Calculated properties

DFT-HSE06 predicts that Hf on In's site next to interstitial F in bixbyite In2O3 (space group Ia-3) (charge +1, spin 1/2, on the In site with 6 O at a mean 2.19 Å, about C1 symmetry, nucleus: O with 1 Hf at 2.15 Å and 3 In at 2.19 to 2.22 Å, 2.58 Å from the atom with the most spin) (remark: a lower, rearranged state exists) has a smallest-magnitude principal value of the ¹⁷O hyperfine tensor of 0.45 MHz, an oxygen-17 hyperfine interaction tensor eigenvalue with the middle absolute value of 0.56 MHz, an oxygen-17 hyperfine interaction tensor eigenvalue farthest from zero of -21.1 MHz and a core-polarization contribution to the ¹⁷O isotropic hyperfine coupling constant of 5.86 MHz.
DFT-HSE06 gives Al on Zr's site next to N on O's site in monoclinic ZrO2 (space group P21/c) (charge +3, spin 1/2, on the O site with 3 Zr at a mean 2.09 Å, about C1 symmetry, nucleus: O with 1 N at 1.35 Å and 2 Zr at 2.19 to 2.31 Å, 1.35 Å from the atom with the most spin) a smallest-magnitude principal value of the ¹⁷O hyperfine tensor of 8.51 MHz, an oxygen-17 hyperfine interaction tensor eigenvalue with the middle absolute value of 10.9 MHz, an oxygen-17 hyperfine interaction tensor eigenvalue farthest from zero of -52.7 MHz and a core-polarization contribution to the ¹⁷O isotropic hyperfine coupling constant of 14.5 MHz.
DFT-HSE06 predicts that Al on Si's site next to a vacancy of O in ZrSiO4 (space group I41/amd) (charge 0, spin 1/2, about Cs symmetry, nucleus: O with 1 Al at 1.72 Å and 2 Zr at 2.05 to 2.22 Å, 1.72 Å from the atom with the most spin, mean of 2 alike) has a smallest-magnitude principal value of the ¹⁷O hyperfine tensor of -10.1 MHz, an oxygen-17 hyperfine interaction tensor eigenvalue with the middle absolute value of -10.3 MHz, an oxygen-17 hyperfine interaction tensor eigenvalue farthest from zero of -20.8 MHz and a core-polarization contribution to the ¹⁷O isotropic hyperfine coupling constant of 2.58 MHz.
DFT-HSE06 gives interstitial O paired with an Y atom occupying an Al lattice site (O_i–Y_Al) in sapphire (aluminium oxide) (charge +1, spin 1/2, about C1 symmetry, nucleus: O with 4 Al at 1.86 to 2.03 Å, 2.33 Å from the atom with the most spin) a smallest-magnitude principal value of the ¹⁷O hyperfine tensor of -4.19 MHz, an oxygen-17 hyperfine interaction tensor eigenvalue with the middle absolute value of -4.32 MHz, an oxygen-17 hyperfine interaction tensor eigenvalue farthest from zero of -57.4 MHz and a core-polarization contribution to the ¹⁷O isotropic hyperfine coupling constant of 14.6 MHz.
DFT-HSE06 gives a Cl atom occupying an O lattice site paired with a Ca atom occupying a Ga lattice site (ClO–CaGa) in monoclinic gallia (charge +1, spin 1/2, on the O site with 3 Ga at a mean 1.91 Å and the Ga site with 6 O at a mean 2.00 Å, about C1 symmetry, nucleus: O with 3 Ga at 1.86 to 1.96 Å, 2.71 Å from the atom with the most spin) a smallest-magnitude principal value of the ¹⁷O hyperfine tensor of -1.05 MHz, an oxygen-17 hyperfine interaction tensor eigenvalue with the middle absolute value of -1.38 MHz, an oxygen-17 hyperfine interaction tensor eigenvalue farthest from zero of -27.4 MHz and a core-polarization contribution to the ¹⁷O isotropic hyperfine coupling constant of 7.01 MHz.
DFT-HSE06 predicts that a Sc atom occupying a Mg lattice site paired with a Sc atom occupying a Mg lattice site (ScMg–ScMg) in cubic MgO (magnesium monoxide) (space group #225) (charge 0, spin 1, about D2h symmetry, nucleus: O with 5 Mg at 2.06 to 2.13 Å and 1 Sc at 2.17 Å, 2.17 Å from the atom with the most spin, mean of 4 alike) has a smallest-magnitude principal value of the ¹⁷O hyperfine tensor of -1.12 MHz, an oxygen-17 hyperfine interaction tensor eigenvalue with the middle absolute value of -1.36 MHz, an oxygen-17 hyperfine interaction tensor eigenvalue farthest from zero of -5.70 MHz and a core-polarization contribution to the ¹⁷O isotropic hyperfine coupling constant of 0.62 MHz.
DFT-HSE06 predicts that B on Si's site next to O on N's site in Si2N2O (space group Cmc21) (charge +1, spin 1/2, about C1 symmetry, nucleus: O with 1 B at 1.35 Å and 1 Si at 1.66 Å, 2.47 Å from the atom with the most spin) has a smallest-magnitude principal value of the ¹⁷O hyperfine tensor of -2.06 MHz, an oxygen-17 hyperfine interaction tensor eigenvalue with the middle absolute value of -2.23 MHz, an oxygen-17 hyperfine interaction tensor eigenvalue farthest from zero of -20.7 MHz and a core-polarization contribution to the ¹⁷O isotropic hyperfine coupling constant of 4.87 MHz.
DFT-HSE06 predicts that an Y atom occupying a La lattice site (YLa) in A-lanthanum(III) oxide (charge +1, spin 1/2, about C1 symmetry, nucleus: O with 5 La at 2.77 to 2.85 Å, 1 Y at 2.92 Å and 6 O at 2.96 to 3.14 Å, with the most spin) has a smallest-magnitude principal value of the ¹⁷O hyperfine tensor of 84.1 MHz, an oxygen-17 hyperfine interaction tensor eigenvalue with the middle absolute value of 84.4 MHz, an oxygen-17 hyperfine interaction tensor eigenvalue farthest from zero of -279 MHz and a core-polarization contribution to the ¹⁷O isotropic hyperfine coupling constant of 105 MHz.
DFT-HSE06 predicts that O on N's site next to O on N's site in h-BN (space group P63/mmc) (at the measured lattice, charge +1, spin 1/2, about Cs symmetry, nucleus: O with 3 B at 1.45 to 1.56 Å, part of the defect, 1.56 Å from the atom with the most spin, mean of 2 alike) has a smallest-magnitude principal value of the ¹⁷O hyperfine tensor of -59.9 MHz, an oxygen-17 hyperfine interaction tensor eigenvalue with the middle absolute value of -60.3 MHz, an oxygen-17 hyperfine interaction tensor eigenvalue farthest from zero of -80.1 MHz and a core-polarization contribution to the ¹⁷O isotropic hyperfine coupling constant of 3.52 MHz.
DFT-HSE06 predicts that K in an interstitial position (K_i) in α-quartz silicon(IV) oxide (charge 0, spin 1/2, about C1 symmetry, nucleus: O with 2 Si at 1.60 to 1.62 Å, 3.32 Å from the atom with the most spin) (remark: this charge is never the stable one) has a smallest-magnitude principal value of the ¹⁷O hyperfine tensor of -6.66 MHz, an oxygen-17 hyperfine interaction tensor eigenvalue with the middle absolute value of -6.70 MHz, an oxygen-17 hyperfine interaction tensor eigenvalue farthest from zero of -9.03 MHz and a core-polarization contribution to the ¹⁷O isotropic hyperfine coupling constant of 0.27 MHz.
DFT-HSE06 gives a Ni atom occupying a Ti lattice site (NiTi) in rutile titanium(IV) oxide (space group #136) (charge +2, spin 1, about Cs symmetry, nucleus: O with 3 Ti at 1.93 to 2.04 Å, 2.75 Å from the atom with the most spin) (remark: a lower, rearranged state exists; the ground state is unsure) a smallest-magnitude principal value of the ¹⁷O hyperfine tensor of -0.38 MHz, an oxygen-17 hyperfine interaction tensor eigenvalue with the middle absolute value of -6.28 MHz, an oxygen-17 hyperfine interaction tensor eigenvalue farthest from zero of -7.71 MHz and a core-polarization contribution to the ¹⁷O isotropic hyperfine coupling constant of 3.44 MHz.
DFT-HSE06 predicts that H in an interstitial position paired with a Hf atom occupying a Ge lattice site (H_i–Hf_Ge) in α-quartz germanium oxide (space group #152) (charge 0, spin 1/2, about C1 symmetry, nucleus: O with 2 Ge at 1.73 to 1.80 Å, 1.8 Å from the atom with the most spin) (remark: this charge is never the stable one) has a smallest-magnitude principal value of the ¹⁷O hyperfine tensor of -70.8 MHz, an oxygen-17 hyperfine interaction tensor eigenvalue with the middle absolute value of -71.7 MHz, an oxygen-17 hyperfine interaction tensor eigenvalue farthest from zero of -144 MHz and a core-polarization contribution to the ¹⁷O isotropic hyperfine coupling constant of 19.2 MHz.
DFT-HSE06 predicts that an O vacancy defect paired with a Si atom occupying a Hf lattice site (VO–SiHf) in o-hafnium dioxide (space group #29) (charge -3, spin 1/2, on the O site with 3 Hf at a mean 2.10 Å, about C1 symmetry, nucleus: O with 3 Hf at 2.06 to 2.11 Å, 2.93 Å from the atom with the most spin) (remark: the electron may be partly the host's own) has a smallest-magnitude principal value of the ¹⁷O hyperfine tensor of -14.4 MHz, an oxygen-17 hyperfine interaction tensor eigenvalue with the middle absolute value of -14.6 MHz, an oxygen-17 hyperfine interaction tensor eigenvalue farthest from zero of -18.7 MHz and a core-polarization contribution to the ¹⁷O isotropic hyperfine coupling constant of 0.71 MHz.
DFT-HSE06 predicts that a Zr atom occupying an Y lattice site paired with a Ge atom occupying an Y lattice site (ZrY–GeY) in cubic yttrium(III) oxide (charge +1, spin 1/2, on the Y site with 6 O at a mean 2.28 Å and the Y site with 6 O at a mean 2.28 Å, about C1 symmetry, nucleus: O with 1 Ge at 1.90 Å and 3 Y at 2.37 to 2.52 Å, 1.9 Å from the atom with the most spin) (remark: this charge is never the stable one) has a smallest-magnitude principal value of the ¹⁷O hyperfine tensor of -64.0 MHz, an oxygen-17 hyperfine interaction tensor eigenvalue with the middle absolute value of -64.2 MHz, an oxygen-17 hyperfine interaction tensor eigenvalue farthest from zero of -123 MHz and a core-polarization contribution to the ¹⁷O isotropic hyperfine coupling constant of 15.3 MHz.
DFT-HSE06 predicts that a F atom occupying an O lattice site paired with an Al atom occupying a Hf lattice site (FO–AlHf) in ordered Hf0.5Zr0.5O2 (space group #7) (polar orthorhombic phase, Hf and Zr in alternate (001) planes, charge +1, spin 1/2, on the O site with 2 Hf and 1 Zr at a mean 2.11 Å, about C1 symmetry, nucleus: O with 1 Al at 1.88 Å and 2 Zr at 2.05 to 2.22 Å, 2.65 Å from the atom with the most spin) (remark: a lower, rearranged state exists) has a smallest-magnitude principal value of the ¹⁷O hyperfine tensor of -1.08 MHz, an oxygen-17 hyperfine interaction tensor eigenvalue with the middle absolute value of -1.34 MHz, an oxygen-17 hyperfine interaction tensor eigenvalue farthest from zero of -20.3 MHz and a core-polarization contribution to the ¹⁷O isotropic hyperfine coupling constant of 5.09 MHz.
DFT-HSE06 gives Ni on Hf's site in HfSiO4 (space group I41/amd) (charge -1, spin 3/2, about Cs symmetry, nucleus: O with 1 Si at 1.62 Å, 1 Hf at 2.10 Å and 1 Ni at 2.13 Å, 2.13 Å from the atom with the most spin, mean of 2 alike) a smallest-magnitude principal value of the ¹⁷O hyperfine tensor of -8.07 MHz, an oxygen-17 hyperfine interaction tensor eigenvalue with the middle absolute value of -8.60 MHz, an oxygen-17 hyperfine interaction tensor eigenvalue farthest from zero of -38.0 MHz and a core-polarization contribution to the ¹⁷O isotropic hyperfine coupling constant of 7.63 MHz.